When rhombohedral AgBiSbI (space group R3m, #160) is calculated with DFT (LDA) (remark: without LO-TO splitting), the highest zone-center phonon is 155 cm-1.
When monoclinic ordered In0.375Al0.625P (space group Cm, #8) is calculated with DFT-r2SCAN (remark: doubtful: it includes the strain energy of another functional's geometry), the formation energy is -0.59 eV/atom.
When Sc2Ru3Ni3C2 (space group P-4m2) is calculated with DFT-PBE, the formation energy is -0.30 eV/atom.
We ran DFT-PBE on orthorhombic ordered Zr0.25Hf0.75Si (space group Pmm2, #25) (at 9 gigapascals) and found that its density of states within about 0.2 eV of the Fermi level is 0.410 states/eV per atom.
When monoclinic Pd2Ni2GeSi3 (space group Pm, #6) (ε_biax = -0.75% in the (010) plane) is calculated with TPSS, the density of states within about 0.2 eV of the Fermi level is 0.257 states/eV per atom.
When orthorhombic Ca2MgCdN2I2 (space group Cmm2, #35) is calculated with MS2 (remark: doubtful), the hole mass (harmonic mean over directions) is 2.177 m_e.
When hexagonal boron nitride ([1-100] axis strained by +2%, remaining dimensions unchanged) is calculated with DFT (LDA) (remark: doubtful), the hole mass (harmonic mean over directions) is 0.909 m_e.
When KBiZr2O6 (space group C2/m) (-0.75% biaxial strain in the (010) plane) is calculated with MACE-MPA-0 (machine-learned potential), the energy relative to the unstrained cell is 1.045 meV/atom and the mean in-plane stress, positive in tension is -1.173 GPa.